[B2GP-PLYP-D3(BJ)//ωB97X-D3(BJ)] gas-phase dissociation Sn(NHMe)(NEtMe) → Sn(NHMe) + NEtMe (remark: not checked against measurements): bond dissociation energy at 0 K = 2.68 eV